Crystal; Case; Method; Remark; Result
SiH3Cl* → SiH3* + Cl* step on Si-terminated CoSi2(111) at an N,N'-diisopropylacetamidinate (iPr-amd) precoverage of 1.3 nm⁻²; 1.49 nm² cell, iPr-amd: N,N'-diisopropylacetamidinate; harmonic transition-state theory on RPBE//rev-vdW-DF2; the reactant is unbound in this method, so this means little; "log10 of the forward rate constant in s⁻¹ (200 °C) -2.9; log10 of the forward rate constant in s⁻¹ (300 °C) -0.3; log10 of the forward rate constant in s⁻¹ (400 °C) 1.6"
the reaction HCOOH* → HCO* + OH* on Mo(110) precovered with 1.1 PhMe per nm²; 1.75 nm² cell; harmonic transition-state theory on r2SCAN+rVV10//rev-vdW-DF2; the same calculation in rev-vdW-DF2 missed its lab check on clean surfaces' barriers; "log10 of the forward rate constant in s⁻¹ (200 °C) 10.3; log10 of the forward rate constant in s⁻¹ (300 °C) 10.9; log10 of the forward rate constant in s⁻¹ (400 °C) 11.3; log10 of the backward rate constant in s⁻¹ (300 °C, per site at unit coverages) -4.0"
reaction ZrCl* + H* → Zr* + HCl* on Al-terminated D023-ZrAl3(110); -; harmonic transition-state theory on RPBE//rev-vdW-DF2; "a lower minimum lies just before the saddle; no saddle was found on the path"; "log10 of the forward rate constant in s⁻¹ (200 °C, per site at unit coverages) -13.0; log10 of the forward rate constant in s⁻¹ (300 °C, per site at unit coverages) -8.2; log10 of the forward rate constant in s⁻¹ (400 °C, per site at unit coverages) -4.7"
reaction SiH2I2* → SiHI2* + H* on Ru/Si-terminated CsCl-type RuSi(110) precovered with 12.3 O per nm²; lateral cell area: 0.97 nm²; harmonic transition-state theory on r2SCAN+rVV10//rev-vdW-DF2; "the same calculation in rev-vdW-DF2 missed its lab check on clean surfaces' barriers; the surface itself rearranges; the layer rearranges into a lower form than its reference; it may split as it lands; the layer has a lower arrangement that the search missed; counts from the reactant's rearranged layer; the search may have missed a lower arrangement of the layer; may include a further rebuilding of the surface"; "log10 of the forward rate constant in s⁻¹ (200 °C) 1.6; log10 of the forward rate constant in s⁻¹ (300 °C) 3.5; log10 of the forward rate constant in s⁻¹ (400 °C) 4.8"
the reaction HCOOH* → COOH* + H* on Ru(0001) precovered with 3.1 Me-amd per nm²; 1.59 nm² cell, Me-amd: N,N'-dimethylacetamidinate; harmonic transition-state theory on r2SCAN+rVV10//rev-vdW-DF2; the same calculation in rev-vdW-DF2 missed its lab check on clean surfaces' barriers; "log10 of the forward rate constant in s⁻¹ (200 °C) 11.2; log10 of the forward rate constant in s⁻¹ (300 °C) 11.3; log10 of the forward rate constant in s⁻¹ (400 °C) 11.3; log10 of the backward rate constant in s⁻¹ (300 °C, per site at unit coverages) 2.1"
CH3CH(CH2)CH3 ligand loss, Al(CH3CH(CH2)CH3)2(C5H4Et)(ads) → Al(CH3CH(CH2)CH3)(C5H4Et)(ads) + CH3CH(CH2)CH3(ads), on the mixed Al/Ir-terminated IrAl(110) surface; -; harmonic transition-state theory on RPBE//rev-vdW-DF2; "an adsorbate's ring lies on the surface, and has nearly left its metal; only an estimate, as no saddle converged"; "log10 of the forward rate constant in s⁻¹ (200 °C) 8.7; log10 of the forward rate constant in s⁻¹ (300 °C) 9.5; log10 of the forward rate constant in s⁻¹ (400 °C) 10.1; log10 of the backward rate constant in s⁻¹ (300 °C, per site at unit coverages) 2.4"
H2(ads) + Cl(ads) → HCl(ads) + H(ads) on Al-terminated Ni2Al3(10-11); -; harmonic transition-state theory on optB88-vdW//rev-vdW-DF2; the same calculation in rev-vdW-DF2 missed its lab check on barriers; "log10 of the forward rate constant in s⁻¹ (200 °C, per site at unit coverages) -5.2; log10 of the forward rate constant in s⁻¹ (300 °C, per site at unit coverages) -2.7; log10 of the forward rate constant in s⁻¹ (400 °C, per site at unit coverages) -1.0; log10 of the backward rate constant in s⁻¹ (300 °C, per site at unit coverages) 11.7"
reaction Ti(CH3CH(CH3)O)2* → Ti(CH3CH(CH2)O)(CH3CH(CH3)O)* + H* on Si/Ti-terminated Ti5Si3(0001); -; harmonic transition-state theory on RPBE//rev-vdW-DF2; the program warned about an electronic state; "log10 of the forward rate constant in s⁻¹ (200 °C) 4.7; log10 of the forward rate constant in s⁻¹ (300 °C) 6.0; log10 of the forward rate constant in s⁻¹ (400 °C) 6.9; log10 of the backward rate constant in s⁻¹ (300 °C, per site at unit coverages) -2.9"
reaction Hf(N(CH3)2)2(NH2)(Cp)* → Hf(N(CH3)2)2(Cp)* + NH2* on Hf/N-terminated HfN(100); -; harmonic transition-state theory on rev-vdW-DF2; this method missed its lab check on barriers; "log10 of the forward rate constant in s⁻¹ (200 °C) 4.2; log10 of the forward rate constant in s⁻¹ (300 °C) 5.8; log10 of the forward rate constant in s⁻¹ (400 °C) 7.0; log10 of the backward rate constant in s⁻¹ (300 °C, per site at unit coverages) 6.8"
reaction chd* → cyclo[CH2CHCHCHCHCH]* + H* on Ir(111) precovered with 1.9 hfac per nm²; 1.61 nm² cell, chd: 1,3-cyclohexadiene, hfac: hexafluoroacetylacetonate; harmonic transition-state theory on rev-vdW-DF2; "this method missed its lab check on clean surfaces' barriers; may be too fast, as any rise to the separated fragments isn't counted"; "log10 of the forward rate constant in s⁻¹ (200 °C) 9.0; log10 of the forward rate constant in s⁻¹ (300 °C) 9.7; log10 of the forward rate constant in s⁻¹ (400 °C) 10.2"
HCOOH* → CHOH* + O* on Cp-precovered Rh(111) (1.3 Cp/nm²); lateral cell area: 1.57 nm²; harmonic transition-state theory on RPBE//rev-vdW-DF2; -; "log10 of the forward rate constant in s⁻¹ (200 °C) -1.0; log10 of the forward rate constant in s⁻¹ (300 °C) 1.2; log10 of the forward rate constant in s⁻¹ (400 °C) 2.8; log10 of the backward rate constant in s⁻¹ (300 °C, per site at unit coverages) 5.9"
decomposition of adsorbed TiF4 to adsorbed TiF3 and adsorbed F on silicon-terminated C54 TiSi2(111) with 10.3 preadsorbed chlorine atoms per square nanometer; lateral cell area: 1.36 nm²; harmonic transition-state theory on RPBE//rev-vdW-DF2; "the surface itself rearranges; the layer rearranges into a lower form than its reference; counts from the reactant's rearranged layer; the top may be too high, as its layer is in a higher form than the reactant's; may include a further rebuilding of the surface; a lower path, on which other bonds change too, may exist; only an estimate, as no saddle converged; may be too fast, as any rise to the separated fragments isn't counted; the reactant is unbound in this method, so this means little"; "log10 of the forward rate constant in s⁻¹ (200 °C) -27.2; log10 of the forward rate constant in s⁻¹ (300 °C) -20.5; log10 of the forward rate constant in s⁻¹ (400 °C) -15.8"
reaction Ni(Me-amd)* → Ni(CH3NC(CH3)NCH2)* + H* on Al-terminated NiAl(100); Me-amd: N,N'-dimethylacetamidinate; harmonic transition-state theory on optB88-vdW//rev-vdW-DF2; "the same calculation in rev-vdW-DF2 missed its lab check on barriers; the barrier may be too low, as DFT didn't follow the whole path"; "log10 of the forward rate constant in s⁻¹ (200 °C) 7.2; log10 of the forward rate constant in s⁻¹ (300 °C) 8.2; log10 of the forward rate constant in s⁻¹ (400 °C) 8.9; log10 of the backward rate constant in s⁻¹ (300 °C, per site at unit coverages) 4.7"
elementary step CH2CCHNCH* → CH2CCHN* + CH* over Al/Cu-terminated CuAl2(101) (θ phase); -; harmonic transition-state theory on optB88-vdW//rev-vdW-DF2; "the same calculation in rev-vdW-DF2 missed its lab check on barriers; the surface itself rearranges"; "log10 of the forward rate constant in s⁻¹ (200 °C) 1.8; log10 of the forward rate constant in s⁻¹ (300 °C) 3.8; log10 of the forward rate constant in s⁻¹ (400 °C) 5.3; log10 of the backward rate constant in s⁻¹ (300 °C, per site at unit coverages) -0.2"
reaction SiH3CH3* → CH3* + SiH3* on Si-terminated NbSi2(10-12) precovered with 3.9 N(CH3)2 per nm²; lateral cell area: 1.53 nm²; harmonic transition-state theory on r2SCAN+rVV10//rev-vdW-DF2; "the same calculation in rev-vdW-DF2 missed its lab check on clean surfaces' barriers; an adsorbed state may be short-lived; the surface itself rearranges; the layer rearranges into a higher form than its reference, and a lower one may exist"; "log10 of the forward rate constant in s⁻¹ (200 °C) -10.1; log10 of the forward rate constant in s⁻¹ (300 °C) -6.6; log10 of the forward rate constant in s⁻¹ (400 °C) -4.2"
CH2OH* dissociation into CH2* and OH* on the Al/Ru-terminated RuAl(110) surface; -; harmonic transition-state theory on rev-vdW-DF2; this method missed its lab check on barriers; "log10 of the forward rate constant in s⁻¹ (200 °C) 11.8; log10 of the forward rate constant in s⁻¹ (300 °C) 12.0; log10 of the forward rate constant in s⁻¹ (400 °C) 12.2; log10 of the backward rate constant in s⁻¹ (300 °C, per site at unit coverages) 1.7"
the reaction MoBr4* + Si* → MoBr3* + SiBr* on Si-terminated hexagonal MoSi2(10-11); -; harmonic transition-state theory on RPBE//rev-vdW-DF2; "the surface itself rearranges; a much lower path may exist; further bonds break past the saddle"; "log10 of the forward rate constant in s⁻¹ (200 °C, per site at unit coverages) -0.8; log10 of the forward rate constant in s⁻¹ (300 °C, per site at unit coverages) 1.6; log10 of the forward rate constant in s⁻¹ (400 °C, per site at unit coverages) 3.3; log10 of the backward rate constant in s⁻¹ (300 °C, per site at unit coverages) -3.2"
Al(CH3)3Cl* + CoCl* → Al(CH3)2Cl* + Co(CH3)Cl* on Co(0001); -; harmonic transition-state theory on RPBE//rev-vdW-DF2; "a bond is so stretched that an adsorbate may be little more than its pieces; the barrier may be far too high, as the path may not begin at the reactant's lowest pose; only an estimate, as no saddle converged; a reactant or product has no intact minimum"; "log10 of the forward rate constant in s⁻¹ (200 °C, per site at unit coverages) 4.5; log10 of the forward rate constant in s⁻¹ (300 °C, per site at unit coverages) 6.0; log10 of the forward rate constant in s⁻¹ (400 °C, per site at unit coverages) 7.0"
reaction Ni(CH2CHCH2)2* → Ni(CH2CHCH2)* + CH2CHCH2* on Si-terminated NiSi2(111) precovered with 5.2 CH3 per nm²; lateral cell area: 1.15 nm²; harmonic transition-state theory on r2SCAN+rVV10//rev-vdW-DF2; "the same calculation in rev-vdW-DF2 missed its lab check on clean surfaces' barriers; the barrier may be too high, as the path starts above the reactants' lowest state; the saddle has no imaginary mode on a rigid slab; may be too fast, as any rise to the separated fragments isn't counted"; "log10 of the forward rate constant in s⁻¹ (200 °C) 8.5; log10 of the forward rate constant in s⁻¹ (300 °C) 9.3; log10 of the forward rate constant in s⁻¹ (400 °C) 9.9; log10 of the reaction probability per collision from the gas (300 °C, if the layer doesn't block it) 0.0"
reaction Hf(CH3O)(MeCp)* → Hf(MeCp)* + CH3O* on Si-terminated HfSi(210) (axes b < c < a); -; harmonic transition-state theory on rev-vdW-DF2; this method missed its lab check on barriers; "log10 of the forward rate constant in s⁻¹ (200 °C) -4.8; log10 of the forward rate constant in s⁻¹ (300 °C) -1.7; log10 of the forward rate constant in s⁻¹ (400 °C) 0.6; log10 of the backward rate constant in s⁻¹ (300 °C, per site at unit coverages) 6.2"
the reaction SiHCl3* → SiHCl2* + Cl* on Co/Si-terminated CoSi(100) precovered with 1.3 iPr-amd per nm²; 1.56 nm² cell, iPr-amd: N,N'-diisopropylacetamidinate; harmonic transition-state theory on RPBE//rev-vdW-DF2; "the saddle is mainly another motion than the bond's breaking; the reactant is unbound in this method, so this means little"; "log10 of the forward rate constant in s⁻¹ (200 °C) 10.2; log10 of the forward rate constant in s⁻¹ (300 °C) 10.6; log10 of the forward rate constant in s⁻¹ (400 °C) 10.9"